First-principles data

compound  space group  theory  heat of formation [eV per atom]
Cs3Mg(PH2)2(PO4)  P-1  r2SCAN  -1.5
La5Pb3Se  P63/mcm  PBE  -1.0
LaSeI  R-3m  HSE06+D3  -2.0
NiCuSb2  P-3m1  r2SCAN  -0.1